HSE06 run on V₅Co(010) slab in Cmmm, 12.2 Å film finished: calculated band gap = 0.00 eV